DFT results

1. Te4O9 in R-3, arsenic-for-tellurium substitution (6-fold site), 1 in 8: SevenNet-l3i5 (machine-learned potential) (remark: doubtful: it includes the strain energy of another functional's geometry) energy of substitution 0.09 eV
2. In2Te5 in P1, carbon-for-indium substitution (site 2 of 2), 1 in 8: MACE-MPA-0+D3(BJ) (machine-learned potential) (remark: doubtful) energy of substitution 4.38 eV
3. PbBiO2F in P2_1/m: SevenNet-l3i5 (machine-learned potential) B_0 48 GPa
4. C14 TiCr2 in P6_3/mmc, palladium-for-chromium substitution (6-fold site), 1 in 24: HSE12s average DOS within approximately ±0.4 eV of the Fermi level 0.499 states/eV per atom
5. La2Pd3CuAl4 in P-4m2, lithium-for-palladium substitution (4-fold site), 1 in 12: r2SCAN+rVV10 average DOS within approximately ±0.4 eV of the Fermi level 0.676 states/eV per atom
6. RuRh3 (100) in I4/mmm, 3.8 Å film: DFT (PBEsol) average DOS within approximately ±0.2 eV of the Fermi level 1.922 states/eV per atom
7. Pb5S2SeTe2 (010) in Imm2, 12.4 Å film: HSE06 hybrid DFT computed band gap 1.62 eV
8. Y4Ga2O in I4/mmm, neutral missing oxygen atom, 35-atom cell: HSE06 hybrid DFT average DOS within approximately ±0.4 eV of the Fermi level 0.308 states/eV per atom